With r²SCAN+rVV10, we obtain for the band of the torsion of OH bonded to Si (one mode per cell) at the reacting site after the step O-SiMe3* + Sn(NMe2)4 → O-Sn(NMe2)3* + SiMe3(NMe2) (earlier: SiMe3(NMe2) binds at O-H and loses NMe2 as HNMe2) on hydroxylated α-cristobalite SiO2(101) (single silanols, 4.9 OH/nm²) (1.6 nm² cell) (remark: such values missed their lab check in r2SCAN+rVV10; the product may have lower forms) a harmonic frequency of 780 1/cm and a harmonic frequency with H replaced by D of 560 1/cm.